First-principles data

BaSrNF (space group R3m) | r2SCAN meta-GGA | formation energy from the elements: -2.01 eV per atom
Sr$_{2}$Pt (space group Fm-3m) | DFT (PBEsol) | formation energy from the elements: -0.61 eV per atom
beta-gallium monosulfide | r2SCAN meta-GGA | formation energy from the elements: -0.78 eV per atom; vs measured: formation enthalpy = -46.4 kcal/mol, or -1.01 eV/atom (298 K, combustion calorimetry)
Zr$_{5}$ZnSb$_{3}$ (space group P6$_{3}$/mcm) | r2SCAN meta-GGA | formation energy from the elements: -0.81 eV per atom
GaBS$_{2}$ (space group P3m1) | rev-vdW-DF2 | formation energy from the elements: -0.32 eV per atom
double perovskite La$_{2}$MgZrO$_{6}$ | r2SCAN meta-GGA | formation energy from the elements: -3.59 eV per atom
Cd$_{3}$UO$_{6}$ (space group P2$_{1}$/c) | r2SCAN meta-GGA | formation energy from the elements: -2.08 eV per atom
KNaTiO$_{3}$ (space group C2/c) | HSE06 hybrid DFT | formation energy from the elements: -2.54 eV per atom